crystal & case & functional & remark & result \\
\hline
In-Ga-O in the amorphous phase (In:Ga at. ratio 2:1) & O atom (bonded to 1 In and 2 Ga at 1.86 to 2.15 Å) (the higher in coupling of 2 such), quenched sample no. 4, free of defects & r2SCAN & such values missed their lab check; a learned potential made the glass & C_Q(¹⁷O) 6.28 MHz; EFG asymmetry parameter η 0.55 \\
Ga-Zn-O in the amorphous phase (Ga:Zn at. ratio 5:1) & O atom (bonded to 1 Ga and 2 Zn; 3.92 Å from the defect) at an O vacancy (charge +2; the missing O was bonded to 3 Ga; nearest metals Ga at 2.0 Å, Ga at 2.2 Å, Ga at 2.2 Å, Ga at 3.1 Å and Ga at 3.6 Å) & LAK on r2SCAN geometries & such values missed their lab check; a learned potential made the glass & C_Q(¹⁷O) 4.80 MHz \\
non-crystalline In–Ga–Zn oxide with [In]:[Ga]:[Zn] = 10:1:1 & O atom (bonded to 2 In and 2 Zn; 3.11 Å from the defect) at interstitial H (charge -1; as H on metal; nearest metals In at 1.9 Å, In at 2.1 Å, Ga at 2.3 Å, Ga at 2.6 Å and In at 2.8 Å) & HSE06 on r2SCAN geometries & such values missed their lab check; a learned potential made the glass; usually not the lowest form at this charge; the sign means little, as η is near 1 & C_Q(¹⁷O) 3.14 MHz \\
amorphous In-Zn oxide (In:Zn = 2:1) & O atom (bonded to 3 In and 1 Zn; 2.63 Å from the defect) at an O vacancy with one H 3.7 Å away (charge -1; as H on metal; the missing O was bonded to 1 In and 2 Zn; the metals nearest to the vacant site are Zn at 1.7 Å, In at 1.8 Å, Zn at 1.8 Å, Zn at 3.0 Å and In at 3.4 Å) & r2SCAN & such values missed their lab check; a learned potential made the glass; it may ionize in a larger cell; metals trap two of the electrons, and in HSE06 such forms are almost never as stable as charge +1 & C_Q(¹⁷O) -2.53 MHz; EFG asymmetry parameter η 0.81 \\
amorphous Ga-Zn oxide (Ga:Zn = 1:1) & O atom (bonded to 2 Ga and 1 Zn at 1.84 to 2.01 Å) (the lower in coupling of 2 such), defect-free, quenched sample 8 & HSE06 on r2SCAN geometries & such values missed their lab check; a learned potential made the glass; the sign means little, as η is near 1 & C_Q(¹⁷O) -5.38 MHz \\
amorphous In-Ga-Zn oxide (In:Ga:Zn = 1:1:2) & O atom (bonded to 3 In and 1 Zn; 2.69 Å from the defect) at interstitial H (charge -1; as H on metal; nearest metals Ga at 1.7 Å, In at 1.9 Å, Zn at 2.8 Å, Zn at 2.9 Å and Zn at 3.2 Å) & LAK on r2SCAN geometries & such values missed their lab check; a learned potential made the glass; usually not the lowest form at this charge & C_Q(¹⁷O) -2.29 MHz \\
In-Zn-O in the amorphous phase (In:Zn at. ratio 1:2) & O atom (bonded to 4 Zn; 2.72 Å from the defect) at an O vacancy with one H 2.9 Å away (charge -1; as H on metal; the missing O was bonded to 4 Zn; the metals nearest to the vacant site are Zn at 1.5 Å, Zn at 1.6 Å, Zn at 1.8 Å, Zn at 2.3 Å and Zn at 3.2 Å) & HSE06 on r2SCAN geometries & such values missed their lab check; a learned potential made the glass; it may ionize in a larger cell; metals trap two of the electrons, and in HSE06 such forms are almost never as stable as charge +1 & C_Q(¹⁷O) -2.45 MHz \\
amorphous In-Zn oxide (In:Zn = 5:1) & O atom (bonded to 4 In; 3.03 Å from the defect) at an O vacancy holding one H (charge +1; as H on metal; the missing O was bonded to 2 In and 1 Zn; nearest metals Zn at 1.9 Å, In at 2.2 Å, In at 2.5 Å, Zn at 3.2 Å and In at 3.2 Å) & r2SCAN & such values missed their lab check; a learned potential made the glass; the sign means little, as η is near 1 & C_Q(¹⁷O) 2.06 MHz; EFG asymmetry parameter η 0.92 \\
non-crystalline In–Ga–Zn oxide with [In]:[Ga]:[Zn] = 3:1:2 & O atom (bonded to 2 In and 2 Zn; 3.91 Å from the defect) at interstitial H (charge +1; as a hydroxyl; nearest metals Zn at 2.4 Å, In at 2.5 Å, Zn at 2.7 Å, In at 2.8 Å and Ga at 2.8 Å) & r2SCAN & such values missed their lab check; a learned potential made the glass & C_Q(¹⁷O) 1.48 MHz; EFG asymmetry parameter η 0.15 \\
non-crystalline In–Ga–Zn oxide with [In]:[Ga]:[Zn] = 2:1:2 & O atom (bonded to 1 In, 1 Ga and 2 Zn; 3.16 Å from the defect) at an O vacancy (charge +2; the missing O was bonded to 2 In and 1 Ga; nearest metals Ga at 2.0 Å, In at 2.2 Å, In at 2.5 Å, Ga at 3.3 Å and Zn at 3.6 Å) & HSE06 on r2SCAN geometries & such values missed their lab check; a learned potential made the glass; includes a lasting rearrangement of the glass & C_Q(¹⁷O) 2.54 MHz \\
non-crystalline In–Ga–Zn oxide with [In]:[Ga]:[Zn] = 1:3:6 & O atom (bonded to 4 Zn at 1.91 to 1.98 Å), quenched sample no. 8, free of defects & r2SCAN & such values missed their lab check; a learned potential made the glass & C_Q(¹⁷O) 1.32 MHz; EFG asymmetry parameter η 0.37 \\
non-crystalline In–Ga–Zn oxide with [In]:[Ga]:[Zn] = 4:1:1 & O atom (bonded to 3 In and 1 Zn; 2.82 Å from the defect) at an O vacancy with one H 4.2 Å away (charge -1; as H on metal; the missing O was bonded to 1 In and 2 Ga; the metals nearest to the vacant site are Zn at 1.7 Å, In at 1.8 Å, In at 2.3 Å, In at 2.4 Å and Ga at 3.5 Å) & LAK on r2SCAN geometries & such values missed their lab check; a learned potential made the glass; metals trap two of the electrons, and in HSE06 such forms are almost never as stable as charge +1 & C_Q(¹⁷O) 3.68 MHz \\
amorphous In-Ga-Zn oxide (In:Ga:Zn = 1:2:1) & O atom (bonded to 1 In, 1 Ga and 1 Zn; 3.30 Å from the defect) at an O vacancy holding one H (charge +1; as H on metal; the missing O was bonded to 1 In and 2 Ga; nearest metals Ga at 1.8 Å, Ga at 2.2 Å, In at 3.3 Å, In at 3.4 Å and Ga at 3.5 Å) & LAK on r2SCAN geometries & such values missed their lab check; a learned potential made the glass & C_Q(¹⁷O) 3.52 MHz \\
In-Zn-O in the amorphous phase (In:Zn at. ratio 1:5) & O atom (bonded to 1 In and 3 Zn; 1.69 Å from the defect) at interstitial H (charge +1; as a hydroxyl; nearest metals Zn at 2.4 Å, Zn at 2.4 Å, Zn at 2.5 Å, Zn at 2.6 Å and Zn at 2.7 Å) & HSE06 on r2SCAN geometries & such values missed their lab check; a learned potential made the glass; includes a lasting rearrangement of the glass & C_Q(¹⁷O) 0.77 MHz \\
amorphous In-Ga-Zn oxide (In:Ga:Zn = 2:1:3) & O atom (bonded to 2 Ga and 1 Zn; 3.91 Å from the defect) at interstitial H (charge -1; as H on metal; nearest metals Zn at 1.6 Å, Zn at 1.7 Å, Zn at 2.8 Å, Zn at 2.8 Å and Ga at 3.0 Å) & r2SCAN & such values missed their lab check; a learned potential made the glass; usually not the lowest form at this charge; the sign means little, as η is near 1 & C_Q(¹⁷O) -4.54 MHz; EFG asymmetry parameter η 1 \\
amorphous Ga2O3 & O atom (bonded to 3 Ga at 1.87 to 1.93 Å) (the 3rd highest in coupling of 3 such), defect-free, quenched sample 8 & r2SCAN & such values missed their lab check; a learned potential made the glass & C_Q(¹⁷O) 2.39 MHz; EFG asymmetry parameter η 0.63 \\
non-crystalline In–Ga–Zn oxide with [In]:[Ga]:[Zn] = 3:1:1 & O atom (bonded to 3 In and 1 Ga; 2.77 Å from the defect) at an O vacancy holding two H (charge +2; as one H on metal and a hydroxyl; the missing O was bonded to 4 In; nearest metals In at 2.1 Å, In at 2.5 Å, In at 2.6 Å, In at 3.1 Å and In at 3.7 Å) & HSE06 on r2SCAN geometries & such values missed their lab check; a learned potential made the glass & C_Q(¹⁷O) -2.84 MHz \\
amorphous Ga-Zn oxide (Ga:Zn = 2:1) & O atom (bonded to 2 Ga and 1 Zn; 3.24 Å from the defect) at an O vacancy (charge 0; the missing O was bonded to 2 Ga and 2 Zn; nearest metals Zn at 1.6 Å, Zn at 1.6 Å, Ga at 1.9 Å, Ga at 2.5 Å and Ga at 3.5 Å) & LAK on r2SCAN geometries & such values missed their lab check; a learned potential made the glass & C_Q(¹⁷O) 4.85 MHz \\
non-crystalline In–Ga–Zn oxide with [In]:[Ga]:[Zn] = 2:3:1 & O atom (bonded to 3 In and 1 Ga; 3.15 Å from the defect) at an O vacancy holding one H (charge +1; as H on metal; the missing O was bonded to 2 In and 2 Ga; nearest metals In at 2.1 Å, Ga at 2.2 Å, Ga at 2.4 Å, In at 2.5 Å and Zn at 2.9 Å) & HSE06 on r2SCAN geometries & such values missed their lab check; a learned potential made the glass & C_Q(¹⁷O) 3.28 MHz \\
amorphous In-Ga-Zn oxide (In:Ga:Zn = 3:2:1) & O atom (bonded to 1 In, 1 Ga and 1 Zn; 2.86 Å from the defect) at an O vacancy (charge +2; the missing O was bonded to 2 In, 1 Ga and 1 Zn; nearest metals In at 2.4 Å, In at 2.5 Å, Ga at 2.6 Å, Zn at 2.9 Å and Zn at 3.0 Å) & LAK on r2SCAN geometries & such values missed their lab check; a learned potential made the glass & C_Q(¹⁷O) 4.72 MHz \\
non-crystalline In–Ga–Zn oxide with [In]:[Ga]:[Zn] = 5:1:6 & O atom (bonded to 1 In and 3 Zn at 1.95 to 2.14 Å), quenched sample no. 5, free of defects & HSE06 on r2SCAN geometries & such values missed their lab check; a learned potential made the glass & C_Q(¹⁷O) -2.08 MHz \\
In-Zn-O in the amorphous phase (In:Zn at. ratio 1:3) & O atom (bonded to 4 Zn; 3.52 Å from the defect) at an O vacancy (charge +2; the missing O was bonded to 1 In and 3 Zn; nearest metals Zn at 2.2 Å, Zn at 2.2 Å, In at 2.6 Å, Zn at 2.6 Å and Zn at 3.5 Å) & r2SCAN & such values missed their lab check; a learned potential made the glass & C_Q(¹⁷O) 2.52 MHz; EFG asymmetry parameter η 0.67 \\
amorphous In-Ga oxide (In:Ga = 3:1) & O atom (bonded to 1 In and 2 Ga; 3.29 Å from the defect) at an O vacancy holding one H (charge +1; as H on metal; the missing O was bonded to 3 In and 1 Ga; nearest metals In at 2.0 Å, In at 2.4 Å, Ga at 2.5 Å, In at 2.6 Å and In at 2.8 Å) & r2SCAN & such values missed their lab check; a learned potential made the glass; includes a lasting rearrangement of the glass & C_Q(¹⁷O) 5.72 MHz; EFG asymmetry parameter η 0.04 \\
amorphous In2O3 & O atom (bonded to 4 In; 2.78 Å from the defect) at an O vacancy holding one H (charge +1; as H on metal; the missing O was bonded to 4 In; nearest metals In at 2.3 Å, In at 2.4 Å, In at 2.5 Å, In at 2.6 Å and In at 3.5 Å) & r2SCAN & such values missed their lab check; a learned potential made the glass & C_Q(¹⁷O) 2.76 MHz; EFG asymmetry parameter η 0.48 \\
amorphous In-Ga-Zn oxide (In:Ga:Zn = 1:4:1) & O atom (bonded to 2 In and 2 Ga; 3.91 Å from the defect) at interstitial H (charge +1; as a hydroxyl; nearest metals Ga at 2.4 Å, Ga at 2.4 Å, Ga at 2.7 Å, In at 3.1 Å and Ga at 3.1 Å) & HSE06 on r2SCAN geometries & such values missed their lab check; a learned potential made the glass & C_Q(¹⁷O) -2.28 MHz \\
In-Ga-O in the amorphous phase (In:Ga at. ratio 1:1) & O atom (bonded to 2 In and 1 Ga; 3.19 Å from the defect) at an O vacancy (charge 0; the missing O was bonded to 3 In and 1 Ga; nearest metals In at 1.7 Å, In at 2.0 Å, In at 2.4 Å, Ga at 2.4 Å and Ga at 3.4 Å) & r2SCAN & such values missed their lab check; a learned potential made the glass & C_Q(¹⁷O) 4.10 MHz; EFG asymmetry parameter η 0.35 \\
non-crystalline In–Ga–Zn oxide with [In]:[Ga]:[Zn] = 5:1:3 & O atom (bonded to 3 In and 1 Zn; 3.73 Å from the defect) at interstitial H (charge -1; as a hydroxyl; nearest metals In at 2.3 Å, Zn at 2.5 Å, In at 2.5 Å, In at 2.7 Å and Zn at 3.0 Å) & r2SCAN & such values missed their lab check; a learned potential made the glass; metals trap two of the electrons, and in HSE06 such forms are almost never as stable as charge +1; includes a lasting rearrangement of the glass & C_Q(¹⁷O) 4.78 MHz; EFG asymmetry parameter η 0.64 \\
non-crystalline In–Ga–Zn oxide with [In]:[Ga]:[Zn] = 1:3:2 & O atom (bonded to 2 Ga and 2 Zn at 1.83 to 2.24 Å), quenched sample no. 8, free of defects & r2SCAN & such values missed their lab check; a learned potential made the glass & C_Q(¹⁷O) 2.72 MHz; EFG asymmetry parameter η 0.61 \\
amorphous InGaZnO4 & O atom (bonded to 1 In and 3 Zn; 2.80 Å from the defect) at an O vacancy holding one H (charge -1; as H on metal; the missing O was bonded to 3 In and 1 Zn; nearest metals In at 1.7 Å, Zn at 1.7 Å, In at 2.1 Å, In at 2.5 Å and Ga at 3.6 Å) & r2SCAN & such values missed their lab check; a learned potential made the glass; it may ionize in a larger cell; metals trap two of the electrons, and in HSE06 such forms are almost never as stable as charge +1 & C_Q(¹⁷O) 3.11 MHz; EFG asymmetry parameter η 0.64 \\
In-Zn-O in the amorphous phase (In:Zn at. ratio 1:1) & O atom (bonded to 4 In at 2.09 to 2.31 Å), quenched sample no. 5, free of defects & r2SCAN & such values missed their lab check; a learned potential made the glass & C_Q(¹⁷O) -3.38 MHz; EFG asymmetry parameter η 0.86 \\
In-Ga-O in the amorphous phase (In:Ga at. ratio 1:2) & O atom (bonded to 1 In and 2 Ga; 3.79 Å from the defect) at interstitial H (charge +1; as a hydroxyl; nearest metals Ga at 2.3 Å, Ga at 2.5 Å, Ga at 2.6 Å, In at 2.8 Å and In at 2.9 Å) & HSE06 on r2SCAN geometries & such values missed their lab check; a learned potential made the glass & C_Q(¹⁷O) 5.05 MHz \\
non-crystalline In–Ga–Zn oxide with [In]:[Ga]:[Zn] = 2:1:1 & O atom (bonded to 4 In; 3.13 Å from the defect) at an O vacancy (charge +2; the missing O was bonded to 1 In and 2 Ga; nearest metals Ga at 1.7 Å, Ga at 2.2 Å, In at 2.3 Å, Zn at 3.1 Å and In at 3.3 Å) & LAK on r2SCAN geometries & such values missed their lab check; a learned potential made the glass; includes a lasting rearrangement of the glass & C_Q(¹⁷O) -2.33 MHz \\